hexagonal InMnO$_3$ (P6$_3$/mmc), neutral manganese monovacancy (V$_\text{Mn}$), 30-atom supercell
functional: vdW-DF
remark: not the ground state
N(E) within ~0.4 eV of E$_F$: 0.111 states/eV per atom
spin polarization ratio near the Fermi energy: 76.33 %
total spin moment per cell: 17 μ_B
largest atomic spin magnetic moment: 3.377 μ_B

trigonal Cd$_2$SSe (11-20) surface (P3m1), 4.2 Å thick film
functional: DFT (r2SCAN)
EA: 3.63 eV

nickeline (NiAs) (P6$_3$/mmc), (10-10) slab, 6.2 Å thick film
functional: DFT-PBEsol
surface energy γ: 1.08 J m-2

monoclinic ZrSiN$_2$O (Cm)
functional: DFT-PBEsol
formation energy from the elements: -1.83 eV/atom

NbW$_2$S$_6$, 2D sheet
functional: r2SCAN+D3(BJ)
N(E) within ~0.4 eV of E$_F$: 0.300 states/eV per atom

monoclinic ReWS$_4$ (Pm)
functional: PBE+D3(BJ)
average interlayer distance d: 6.025 angstrom

hexagonal YSeH (11-20) surface (P-6m2), 7.6 Å thick film
functional: DFT-PBEsol
film thickness t from the outermost nuclear positions: 6.040 angstrom
minimum atomic pair distance r$_{min}$: 2.051 angstrom

WC-type MoP
functional: vdW-DF-C09
N(E) within ~0.2 eV of E$_F$: 0.380 states/eV per atom
Fermi-surface average of v$_F$: 6.347 10⁵ m/s

thortveitite-type In$_2$Ge$_2$O$_7$ (110) surface (C2/m), 10.6 Å thick film
functional: DFT-PBE
VBM depth below vacuum: 7.38 eV

trigonal Mg$_3$Zn$_3$S$_5$Se (P3m1)
functional: PBE+rVV10L
computed maximum gap around the Fermi energy: 1.868 eV
computed energy separation between the highest filled and lowest empty states: 1.868 eV

zinc-blende CdS (F-43m), (110) surface, 6.2 Å film
functional: PET-MAD-S 1.6 (machine-learned potential)
surface energy γ: 0.50 J m-2

monoclinic Sr$_2$HfZrO$_6$ (001) surface (P2$_1$/c), 5.9 Å thick film
functional: DFT-PBE
mean nearest-neighbor separation: 2.092 angstrom
film thickness t from the outermost nuclear positions: 4.815 angstrom
minimum atomic pair distance r$_{min}$: 1.936 angstrom

MoCoSi, (110) film, about 8 Å thick (on the ordered crystal's own axes), with Pt for the outermost Co
functional: AM05
computed E$_{gap}$: 0.00 eV

orthorhombic In$_3$PAsSb (100) surface (Imm2), 4.4 Å thick film
functional: LAK
EA: 3.57 eV

MgHgTe2 (R3m), (11-20) surface, 9.2 Å film
functional: revTPSS
EA: 3.97 eV

Al6As5P (P31m), (10-10) surface, 6.0 Å film
functional: SCAN
EA: 4.47 eV